Calculated properties

Within WC, neutral Sb on the As site (site 3 of 3) in Ga3As2Sb [No. 115] (24 atoms per supercell, pure elements as reference) (remark: doubtful: it includes the strain energy of another functional's geometry) is found to have a ΔEf of 0.58 eV.
Neutral Nb on the Te site in Nb2Te [No. 129] (24-site supercell, μ_Te at the Te-rich limit) was studied in r2SCAN+D3(BJ)-ATM, where its ΔEf equals 3.11 eV.
Neutral Pt on the Mg site in Sr2MgPt4Ga3 [No. 115] (40 atoms per supercell, pure elements as reference) was studied in PET-MAD-S 1.6 (machine-learned potential), where its ΔEf equals 0.67 eV.
A neutral S vacancy defect (site 1 of 3) in K2Sn2S5 [No. 15] (36 atoms per supercell, pure elements as reference) was studied in DFT (r2SCAN), where its ΔEf equals 2.15 eV.
A neutral Ag self-interstitial in Ag7Sn [No. 225] (32-site supercell, μ_Sn at the Sn-rich limit) was studied in PET-OMat-S (machine-learned potential), where its ΔEf equals 2.55 eV.
Within vdW-DF3-opt1, a neutral Ru vacancy defect (site 2 of 3) in TiRu3P2 [No. 26] (24 atoms per supercell, pure elements as reference) (remark: doubtful: it includes the strain energy of another functional's geometry) is found to have a ΔEf of 1.98 eV.
Within TM, a neutral P vacancy defect in CaPt3P [No. 107] (25 atoms per supercell, pure elements as reference) (remark: doubtful: it includes the strain energy of another functional's geometry) is found to have a ΔEf of 2.83 eV.
Within DFT-PBEsol, a neutral N vacancy defect in Ga3NAs2 [No. 20] (24 atoms per supercell, pure elements as reference) (remark: doubtful: it relaxed to a cell whose proportions differ from the given one's by over 8%) is found to have a ΔEf of 1.99 eV.
Within DFT-PBEsol, a neutral Rb vacancy in Rb2TaSCl5 [I4mm] (36-atom cell, from the pure elements) is found to have a ΔEf of 4.74 eV.
Within DFT (r2SCAN), a neutral Ir interstitial in Y4Ir7Ge6 [Im-3m] (34-atom cell, from the pure elements) is found to have a ΔEf of 3.92 eV.
Within hybrid DFT (HSE06), a neutral Ni vacancy defect (next to 6 Sn and 3 Y) in YNiSn [No. 157] (27 atoms per supercell, pure elements as reference) (remark: doubtful: it includes the strain energy of another functional's geometry) is found to have a ΔEf of 1.61 eV.
Within DFT (r2SCAN), a neutral Zr vacancy defect in K2PtCl6-type rubidium hexachlorozirconate (36 atoms per supercell, pure elements as reference) is found to have a ΔEf of 14.89 eV.
Within hybrid DFT (HSE06), neutral H at an interstitial site in magnesium germanide (Mg2Ge) [No. 157] (27-site supercell, μ_Ge at the Ge-rich limit) (remark: doubtful: it includes the strain energy of another functional's geometry) is found to have a ΔEf of 0.47 eV.
Within optB88-vdW, a neutral Ti vacancy (14-fold site) in ScTi4Rh5 [P4/mmm] (40-atom cell, from the pure elements) (remark: doubtful: it includes the strain energy of another functional's geometry) is found to have a ΔEf of 1.50 eV.
Within PET-OMat-S (machine-learned potential), a neutral Se vacancy defect (next to 1 Pt and 2 Sn) in a sheet of SnPtS2Se2 (36 atoms per supercell, pure elements as reference) is found to have a ΔEf of 1.23 eV.
Within vdW-DF2, a neutral S vacancy defect (site 6 of 6) in CdZn7S6Te2 [No. 156] (48 atoms per supercell, pure elements as reference) (remark: doubtful: it includes the strain energy of another functional's geometry) is found to have a ΔEf of 2.80 eV.
Within MACE-MPA-0 (machine-learned potential), a neutral Al vacancy defect (site 1 of 3) in YGaAl6N8 [No. 111] (32 atoms per supercell, pure elements as reference) (remark: doubtful: the cell, or its vacuum, may be too small for this result) is found to have a ΔEf of 6.63 eV.
A neutral S vacancy defect (6-fold site) in Ca3Y3AgS8 [No. 166] (30 atoms per supercell, pure elements as reference) was studied in r2SCAN+rVV10, where its ΔEf equals 5.45 eV.
Neutral Rh on the Ti site in Ti6Rh7Al16 [No. 225] (29 atoms per supercell, pure elements as reference) was studied in hybrid DFT (HSE06) (remark: doubtful: it includes the strain energy of another functional's geometry), where its ΔEf equals -0.43 eV.
Within DFT-PBEsol, a neutral Pt vacancy defect (next to 4 Pt and 8 Ti) in Ti5Pt3 [No. 65] (32-site supercell, μ_Pt at the Pt-rich limit) is found to have a ΔEf of 3.37 eV.
Within r2SCAN+D3(BJ), a neutral S vacancy defect in TiPt2S2Se4 [No. 164] (36 atoms per supercell, pure elements as reference) is found to have a ΔEf of 2.69 eV.
A neutral O vacancy defect (site 1 of 2) in NdH2O2Cl [No. 11] (24 atoms per supercell, pure elements as reference) was studied in SCAN+rVV10 (remark: doubtful: it includes the strain energy of another functional's geometry), where its ΔEf equals 4.38 eV.
Within DFT-PBEsol, a neutral Se vacancy in MnBi2Se4 [I41/amd] (28-atom cell, from the pure elements) is found to have a ΔEf of 1.52 eV.
Within PET-MAD-S 1.6 (machine-learned potential), a neutral C self-interstitial in Zr4AuSnC2 [No. 187] (32 atoms per supercell, pure elements as reference) is found to have a ΔEf of 1.25 eV.
Within hybrid DFT (HSE06), a neutral Al vacancy defect in BaAu2AlSn [No. 129] (30 atoms per supercell, pure elements as reference) (remark: doubtful: it includes the strain energy of another functional's geometry) is found to have a ΔEf of 1.11 eV.
A neutral Nb-on-Ir antisite in Nb2Mo4IrAl [Pm] (32-atom cell, from the pure elements) was studied in DFT (r2SCAN), where its ΔEf equals 1.13 eV.
A neutral Nb vacancy defect in NbW4Mo5 [No. 123] (40 atoms per supercell, pure elements as reference) was studied in PET-MAD-S 1.6 (machine-learned potential), where its ΔEf equals 3.74 eV.
Within MACE-MPA-0 (machine-learned potential), a neutral C vacancy defect in LiScC2O6 [No. 148] (30 atoms per supercell, pure elements as reference) is found to have a ΔEf of 6.55 eV.
Within hybrid DFT (HSE06), a neutral Sr self-interstitial in Sr2Ga2Ge [No. 12] (30 atoms per supercell, pure elements as reference) (remark: doubtful: it includes the strain energy of another functional's geometry) is found to have a ΔEf of 2.12 eV.
Within r2SCAN+rVV10, a neutral Se vacancy defect (next to 4 Ca) in BaCa2ZnSe4 [No. 63] (32 atoms per supercell, pure elements as reference) is found to have a ΔEf of 5.00 eV.
A neutral P vacancy (site 1 of 4) in Al3NP2 [P3m1] (48-atom cell, from the pure elements) was studied in DFT (r2SCAN), where its ΔEf equals 3.21 eV.
A neutral In vacancy (4-fold site) in MgCdIn4O8 [C2/m] (28-atom cell, from the pure elements) was studied in hybrid DFT (HSE06) (remark: doubtful: it includes the strain energy of another functional's geometry), where its ΔEf equals 8.62 eV.